Calculated properties

Q: What does r2SCAN (VASP) give for substitutional Sn on the Si site at the (3,1) single Shockley stacking fault on the (0001) plane in carborundum (SiC) (P63mc, No. 186) (4H polytype, Zhdanov notation read towards the Si face, charge state 0)?
A: The relaxation volume (far from the fault) is 9.7 Å³.

Task: estimate the DD-r2SCAN result for the N(i)-N(i) associate in monoclinic hafnium(IV) oxide (P21/c, No. 14) (ground-state configuration in each charge state) (remark: not checked against measurements).
Answer: relaxation volume (charge +2, Fermi level at the valence band top) 15.1 Å³, relaxation volume (charge +2, Fermi level at the conduction band bottom) 17.6 Å³, slope of the formation energy with tensile biaxial strain in the (001) plane (charge +2, Fermi level at the valence band top) -156 meV/% and slope of the formation energy with tensile strain under uniaxial stress along [100] (charge +2, Fermi level at the valence band top) -42 meV/%